Simulation summary

formula & symmetry & case & method & remark & result \\
\hline
MgHgS2 & R3m, #160 & - & DFT (PBEsol) & - & bulk modulus 59 GPa \\
ZrNb2N & P4/nmm & - & r²SCAN+SOC & - & formation energy -0.93 eV per atom \\
Ta2Ti2VN5 & P-6m2, #187 & - & HISS & - & density of states within about 0.2 eV of the Fermi level 0.336 states/eV per atom \\
Rb2ZrCl2I4 & C2/m, #12 & biaxially strained by +1.5% in the (001) plane, cell otherwise fixed & DFT (r2SCAN) & without LO-TO splitting & highest zone-center phonon 307 cm⁻¹ \\
K2BeGeCl6 & R3, #146 & - & MS-B86bl & - & volume 37.0 Å³ per atom \\
PdSnF6 & R-3, #148 & biaxially strained by +0.75% in the (0001) plane & vdW-DF-cx & - & density of states within about 0.2 eV of the Fermi level 0.853 states/eV per atom \\
HfScSi & Ima2, #46 & - & BEEF-vdW & - & formation energy -0.59 eV per atom \\
Al5P3As2 & R3m & - & GW (G₀W₀@HSE06) & - & computed smallest direct gap 3.204 eV \\